DFT results

At the PBEsol level, bismuth trisulfide (P2$_{1}$/m, No. 11) shows a θ$_{D}$^el of 151.3 K. At the r2SCAN level, Gd3ZrO (P-4m2) shows a θ$_{D}$^el of 249.0 K. According to PBEsol, ordered Nb$_{2.5}$Ta$_{0.5}$W$_{2}$ (P4/mmm, No. 123) (remark: doubtful) has a θ$_{D}$^el of 298.7 K. At the HSE06 level, TiTe$_{3}$Se (Ama2, No. 40) shows a θ$_{D}$^el of 224.1 K. At the HSE06 level, SnSi4O9 (C2) shows a θ$_{D}$^el of 630.7 K. According to r2SCAN, CdH$_{2}$F$_{4}$ (Fddd, No. 70) has a θ$_{D}$^el of 352.4 K. At the PBEsol level, ordered SrCd$_{0.5}$Zn$_{0.5}$OS (P3m1, No. 156) shows a θ$_{D}$^el of 304.7 K. At the PBEsol level, ordered Mg$_{0.25}$Cd$_{0.75}$S$_{0.25}$Te$_{0.75}$ (R3m, No. 160) shows a θ$_{D}$^el of 173.1 K. At the PBEsol level, NbAuGa (P$\bar{6}$m2, No. 187) shows a θ$_{D}$^el of 320.6 K. At the r2SCAN level, Zr$_{3}$Pt$_{2}$NiSi$_{3}$ (P3m1, No. 156) (fixed Ti$_{3}$Pt$_{2}$NiSi$_{3}$ cell) shows a θ$_{D}$^el of 418.8 K. At the PET-OMAD-S (machine-learned potential) level, Pt$_{2}$CuZn (Cmmm, No. 65) shows a θ$_{D}$^el of 276.6 K. At the HSE06 level, TaWIrCo$_{5}$ (Amm2, No. 38) shows a θ$_{D}$^el of 481.2 K. According to HSE06, K2In (P6/mmm) has a θ$_{D}$^el of 116.1 K. At the PET-OMat-S (machine-learned potential) level, Mo$_{2}$VTe$_{4}$ (P$\bar{1}$, No. 2) shows a θ$_{D}$^el of 265.3 K. According to PBEsol, Sr$_{2}$VO$_{3}$ (C2/m, No. 12) has a θ$_{D}$^el of 508.2 K. According to r2SCAN, Zr4V4SiGe3 (Pm) has a θ$_{D}$^el of 482.8 K. According to r2SCAN, Cs$_{2}$MgGeS$_{4}$ (I$\bar{4}$2m, No. 121) has a θ$_{D}$^el of 205.8 K. At the PBEsol level, tantalum monosulfide (I4$_{1}$md, No. 109) shows a θ$_{D}$^el of 400.6 K. According to PBEsol, Ag7Ga (Pmmm) has a θ$_{D}$^el of 201.9 K. At the HSE06 level, Ru$_{7}$Co (Fm$\bar{3}$m, No. 225) (remark: doubtful) shows a θ$_{D}$^el of 601.5 K. According to r2SCAN, Ag$_{3}$Cd$_{2}$AsO$_{6}$ (C2/m, No. 12) has a θ$_{D}$^el of 280.2 K. At the PBEsol level, RbCaClBr$_{2}$ (Cmcm, No. 63) (fixed KCaClBr$_{2}$ cell) shows a θ$_{D}$^el of 197.3 K. At the HISS level, CaGaAsO (P6$_{3}$mc, No. 186) shows a θ$_{D}$^el of 379.9 K. According to r2SCAN, Ta$_{2}$Mn (I4/mmm, No. 139) has a θ$_{D}$^el of 364.8 K.